Task: estimate the Meep, on r2SCAN+rVV10 with the gap of HSE06 result for Ta5Se8 (R3m).
Answer: dense-line contrast of the mask 96.6 % and reticle-induced offset in best focus between two pitches 5.4 nm

Q: What does HSE06+D3 give for GeTe2Se2S6O18F6 (P-1, triclinic)?
A: The V/N is 17 Å³/atom.

Task: estimate the r2SCAN result for the Ni3Be2Si2 (01-18) surface (R-3m, rhombohedral) (spin polarization neglected).
Answer: specific surface energy 2.0 J m-2

Q: What does r2SCAN+DMFT at 600 K give for Mg2IrTcO6 (Pc, monoclinic) (double counting: following, bands: r2scan, kelvin: 600)?
A: The sensitivity of the electrical resistivity to a factor-of-ten decrease in the assumed scattering rate is 59 %.

Q: What does DD-RSH-CAM give for protoenstatite (MgSiO3)?
A: The offset of the lowest direct gap above the band gap calculated with DD-RSH-CAM is 0.00 eV.

Task: estimate the r2SCAN result for LiYBi2 (P4/nmm, tetragonal).
Answer: theoretical band-gap energy 0.0 eV

Q: What does r2SCAN+rVV10 give for the TlVCl6 (21-1) surface (C2/c, monoclinic)?
A: The specific surface energy is 0.2 J m-2.

Q: What does rev-vdW-DF2 give for As3Se2 (R-3m)?
A: The density ρ is 5.71 g/cm^3, the decomposition energy (negative if stable) is 49 meV/atom and the density of states at the Fermi energy is 0.48 per eV per atom.

Q: What does r2SCAN give for PbSnS2 (R-3m, rhombohedral)?
A: The net spin moment is 0.0 Bohr magnetons per atom.

Q: What does r2SCAN give for TiNb2B4 (Immm, orthorhombic)?
A: The density ρ is 6.44 g/cm^3, the decomposition energy (negative if stable) is 18 meV/atom, the cohesive energy of the solid is 6.97 eV atom⁻¹ and the density of states at the Fermi energy is 0.18 per eV per atom.

Task: estimate the the Boltzmann equation for a metal (on r2SCAN's electron-phonon coupling, with PBEsol's spin-orbit correction) result for ordered Hf0.5Zr0.5C (R-3m, rhombohedral) (spin-orbit: if heavy).
Answer: phonon-limited electrical resistivity at 300 K 15.60 μΩ cm, lowest principal value of ρ_e-ph at 300 K from r2SCAN with any correction for spin-orbit interaction 15.58 μΩ cm, ρ_max/ρ_min over directions (r2SCAN, SOC-corrected where applicable) 1.00, conduction-electron mean free path at 300 K calculated with r2SCAN plus any correction for spin-orbit interaction 24.7 nm, r2SCAN Drude scattering time τ of electrons at 300 K, including any SOC correction 29.0 fs and ρ(300 K) for 8 nm × 8 nm wire (r2SCAN, SOC-corrected where applicable) 58.9 μΩ cm

Q: What does r2SCAN give for the (01-15) surface of Na3F2 (R-3m)?
A: The WF is 2.2 eV.

Q: What does r2SCAN+rVV10 give for TlPbF3 (Pm-3m, cubic)?
A: The ΔH_f is -2.2 eV atom⁻¹.

Q: What does r2SCAN give for Sc2O (I41/amd)?
A: The V/N is 16 Å³/atom.

Task: estimate the AMSET without the carriers' screening of phonons (r2SCAN's bands fitted to HSE06's, with spin-orbit coupling) result for Se5S (P2/c, monoclinic) (temperature: 600, bands: hse06, carriers: electrons, doping: 19).
Answer: AMSET electron drift mobility at T = 600 K 72 cm²/Vs, AMSET-calculated n-type mobility at 600 K along the axis with the second-highest mobility 36 cm²/Vs, POP share of the total electron scattering rate at 600 K (pure crystal) 52 %, inverse electron lifetime due to polar phonons in the impurity-free crystal at 600 K 24.7 per ps, AMSET carrier mobility at an n-type doping level of 10¹⁹ cm⁻³ and T = 600 K 41 cm²/Vs and n-type electrical conductivity from AMSET at a carrier density of 10¹⁹ cm⁻³ and T = 600 K 66 S/cm

Task: estimate the r2SCAN result for Li2Ca8O9 (R-3m, rhombohedral).
Answer: G 80 GPa and E 195 GPa

Q: What does r2SCAN give for scheelite-type DyNbO4 (remark: without LO-TO splitting)?
A: The ω_max(Γ) is 801 cm^-1.

Task: estimate the r2SCAN result for BaCaMgWN4 (P21/c, monoclinic) (temperature: 300).
Answer: highest directional κ_L at 300 K (r2SCAN) 3.78 W m-1 K-1, mean κ_lat at 300 K with no phonon–isotope scattering (r2SCAN phonon BTE) 2.85 W m-1 K-1, four-phonon (4ph) share of scattering among the phonons responsible for heat transport at 300 K from the Peierls–Boltzmann equation in r2SCAN 12.9 %, phonon MFP at 50% of cumulative κ_L at 300 K from the Boltzmann transport equation with r2SCAN 20.5 nm, lattice thermal conductivity κ_a at 300 K from r2SCAN BTE calculations 1.82 W m-1 K-1 and r2SCAN lattice thermal conductivity κ_L in the b direction at 300 K from the phonon Boltzmann equation 3.78 W m-1 K-1

Q: What does r2SCAN+U give for RbVTeO6 (Ima2, orthorhombic)?
A: The G is 72 GPa and the E is 175 GPa.

Task: estimate the r2SCAN result for InS2 (R3m).
Answer: transport spin polarization (negative if minority spins dominate) 0.00 %, minimum plasma frequency over all directions 2.33 eV, intraband plasma frequency maximised over crystal directions 5.81 eV, electron mean free path–resistivity product λρ_0 16.5 10⁻¹⁶ Ω m², resistivity times electron mean free path along the axis where the product is smallest 8.2 10⁻¹⁶ Ω m² and (ρλ)_max (worst axis) 33.9 10⁻¹⁶ Ω m²

Q: What does r2SCAN give for NbNF (P4/mmm, tetragonal)?
A: The density ρ is 5.75 g/cm^3, the cohesive energy of the solid is 6.09 eV atom⁻¹ and the density of states at the Fermi energy is 0.34 per eV per atom.

Task: estimate the r2SCAN result for Fe4Co4BeAl3Si4 (P-43m).
Answer: V/N 10 Å³/atom

Task: estimate the r2SCAN result for La3Pd6Ga2 (Im-3m, cubic).
Answer: V/N 20 Å³/atom

Task: estimate the HSE06 result for TlW3Re3Se8 (R3, rhombohedral).
Answer: theoretical minimum direct band gap 1.72 eV, density ρ 9.93 g/cm^3 and decomposition energy (negative if stable) 66 meV/atom

Q: What does r2SCAN give for MgZr3Ni8 (R3m)?
A: The density ρ is 7.89 g/cm^3, the decomposition energy (negative if stable) is 17 meV/atom, the cohesive energy of the solid is 5.06 eV atom⁻¹ and the density of states at the Fermi energy is 0.67 per eV per atom.

Task: estimate the HSE06 result for YAlTeO6 (P312).
Answer: V/N 12 Å³/atom

Q: What does r2SCAN give for the BaIr2Si2 (110) surface (P21/c, monoclinic)?
A: The specific surface energy is 1.1 J m-2.

Task: estimate the r2SCAN+U with independent particles and HSE06's gap result for LuMgFeO4 (R3m, rhombohedral) (gap: HSE06, wavelength: 193, thickness: 500).
Answer: absorption coefficient at 193 nm 39.08 per μm, theoretical maximum solar cell efficiency for a film 500 nm thick 4.2 %, ion-clamped dielectric constant within the independent-particle approximation (IPA) 3.89 and ν_d 16.1

Task: estimate the r2SCAN+rVV10 result for the K2CuZnSb2 (11-23) surface (P-6m2, hexagonal).
Answer: WF 3.7 eV

Q: What does r2SCAN+rVV10 give for the Nd2YIn3O9 (10-10) surface (P63cm, hexagonal)?
A: The specific surface energy is 1.3 J m-2.

Task: estimate the r2SCAN+rVV10 result for the (10-11) surface of Pd2Hg (P-3m1).
Answer: WF 4.6 eV

Task: estimate the r2SCAN result for KBaSnNb3O9 (P3m1).
Answer: G 88 GPa and E 226 GPa